[PBE force theorem, mean field] orthorhombic ZrFeSb (Pnma), transition: Néel: MFA Néel temperature from force-theorem J_ij = 444 K
[HSE06] orthorhombic Ag2SrGeO4 (I222): magnetization M = 0.00 μB per atom
[r2SCAN+rVV10] monoclinic BaSe7O15 (Pm): mean atomic volume = 14.9 Å³/atom
[r²SCAN] monoclinic Sr3Ru2O7F2 (P2/c): current spin polarization along the optimal direction = 0.0 %, largest altermagnetic splitting between spin-up and spin-down bands = 0.00 eV, mean altermagnetic spin-splitting energy ⟨ΔE⟩ = 0.000 eV, stabilization energy of the best altermagnetic state over the best non-altermagnetic state = -1.2 meV per magnetic atom
[r²SCAN] Ba2FeP2F (P-4m2): crystallographic density D_x = 4.59 g/cc, E_hull (compound itself excluded from the hull) = 255 meV atom⁻¹, cohesive energy of the solid = 4.27 eV/atom, N(E_F) = 0.07 per eV per atom
[r²SCAN] hexagonal Tc2FeBe3 (P63/mmc): modulus of elasticity in shear = 136 GPa, Young's modulus E = 337 GPa
[r2SCAN+U+rVV10] orthorhombic ZnCo2MnO4 (Pmn21): crystallographic density D_x = 5.17 g/cc, E_hull (compound itself excluded from the hull) = 29 meV atom⁻¹
[PBE] tetragonal BaNd2ZnS5 (I4/mcm): heat of formation = -1.80 eV/atom